DFT results

Q: What does r²SCAN give for LaCo4AlO3N [P4mm]?
A: The volume is 11 Å³ per atom.

Task: estimate the HSEsol result for K₅Pb₃CuI₁₂ [P1, no. 1].
Answer: volume 46 Å³ per atom

Task: estimate the r²SCAN result for PbTi₇Sn₈F₄₈ [Fm-3m, no. 225].
Answer: volume 20 Å³ per atom

Q: What does HSE give for K₂CuAs [Cmcm, no. 63]?
A: The volume is 28 Å³ per atom.

Q: What does r²SCAN give for Hf₄ZnC₃Te [P2₁/m, no. 11]?
A: The volume is 16 Å³ per atom.

Task: estimate the r²SCAN result for LiAlSnSiN₄ [I-4, no. 82].
Answer: volume 11 Å³ per atom

Q: What does r2SCAN+rVV10 give for Na₃SbO [Cm, no. 8]?
A: The volume is 22 Å³ per atom.

Q: What does r²SCAN give for Y₂HfN₂ [P-3m1, no. 164]?
A: The volume is 17 Å³ per atom.

Task: estimate the r²SCAN result for AgPH₂ [P3₁21, no. 152].
Answer: volume 17 Å³ per atom

Q: What does HSE give for Pb₁₆HgZr₁₅O₄₈ [R3, no. 146]?
A: The volume is 14 Å³ per atom.

Task: estimate the r2SCAN+rVV10 result for Ba₂CeN₂ [C2/m, no. 12].
Answer: volume 25 Å³ per atom

Task: estimate the r²SCAN result for Ir2SnSb [Pmmn].
Answer: volume 19 Å³ per atom

Task: estimate the r²SCAN result for CuMg₂InTe₄ [I-42m, no. 121].
Answer: volume 32 Å³ per atom

Q: What does r²SCAN give for KTi₅O₈ [Cm, no. 8]?
A: The volume is 12 Å³ per atom.

Task: estimate the r²SCAN result for BaSr₂Ti₂O₇ [I4/mmm, no. 139].
Answer: volume 13 Å³ per atom

Q: What does r2SCAN+U give for Ca₄Ni₄CrO₃(PO₄)(P₂O₇)₃ [P1, no. 1]?
A: The volume is 12 Å³ per atom.